DFT results

HfTiSnSiO8 (space group I-4m2) / r2SCAN (remark: doubtful: the cell and its end members may not have kept one structure) / energy of mixing from Hf2SnSiO8 and Ti2SnSiO8 in the I-4m2 structure: -19.86 meV/atom